formula & symmetry & system & theory & remark & result \\
\hline
PtSiSe2TeS & Cm & sheet, 1 layer & PBE+D3(BJ) & doubtful & ionization potential 5.72 eV \\
Ge₁₁Si₃ & P1, triclinic & Sb-on-Ge substitution (site 6 of 11), 1 in 22 & r2SCAN+rVV10 & doubtful & ΔE_sub 1.05 eV \\